| Formula | Space group | Functional | DOS within ~0.2 eV of E<sub>F</sub> [states/eV per atom] | Isotropic shear modulus μ (Hill approximation) [GPa] | VRH-averaged elastic modulus E [GPa] | Stiffness matrix element C11 [GPa] | Stiffness matrix element C12 [GPa] | Stiffness matrix element C13 [GPa] |
|---|---|---|---|---|---|---|---|---|
| ZrTiCu | P4/nmm | HSE06 | 0.435 | 54.09 | 140.8 | 187.6 | 68.64 | 95.15 |